Simulation summary

crystal & system & functional & remark & result \\
\hline
gaseous MnI(CO)3 & name: tricarbonyliodomanganese & B2GP-PLYP-D3(BJ)//ωB97X-D3(BJ) & a ground state's spin is unsure & electronic energy of the quintet relative to the singlet 1.28 eV; singlet–triplet electronic energy gap (ET − ES) 1.02 eV \\
gaseous Mo(CO)(NO)⁻ & singlet, anion of: carbonyl(nitrosyl)molybdenum & B2GP-PLYP-D3(BJ)//ωB97X-D3(BJ) & - & electronic energy of the quintet relative to the singlet 1.19 eV \\